- monoclinic HfO2 in P21/c, Ba on Hf's site next to W on Hf's site, charge +1, spin 1/2, about C1 symmetry, nucleus: Hf with 8 O at 2.02 to 2.88 Å, 2.17 Å from the atom with the most spin: r2SCAN on HSE06 geometries (remark: a lower, rearranged state exists; the isotropic part lacks core polarization) ¹⁷⁷Hf Fermi contact hyperfine interaction -10.0 MHz, ¹⁷⁷Hf anisotropic hyperfine parameter b (A∥ = a + 2b) -0.60 MHz